{"formula": "Ba2SiTe4", "sg": "P21/m", "xc": "r²SCAN+rVV10", "incompressibility [GPa]": 26}
{"formula": "SrNiIn4", "sg": "Cmcm", "xc": "DFT-r2SCAN", "incompressibility [GPa]": 56}